Calculated properties

formula, case, theory, remark, transition-state energy referenced to the reactants at infinite separation [eV], activation barrier relative to the adsorbed state [eV], "ΔETS, inhibited minus uninhibited surface, each at its best site [eV]"
"methylated amorphous SiO2 (a model of SiOCH), with 2.8 Si-CH3 and 1.4 OH per nm²", "reaction O-H* + Ru(EtCp)(NC4H4) → O-Ru(EtCp)* + pyrrole (Ru(EtCp)(NC4H4) = (ethylcyclopentadienyl)(pyrrolyl)ruthenium) at a full inhibitor layer of (dimethylamino)trimethylsilane (bound by SiMe3(NMe2) + H* → SiC3H9* + C2H7N; 0.7 per nm²), 1.45 nm² cell", optB88-vdW//r²SCAN+rVV10, "not checked against measurements; from a constrained structure, not a true saddle; one patch of a glass that a learned potential made; the slab may have a lower form; the true top may be higher", 0.08, 1.00, 0.26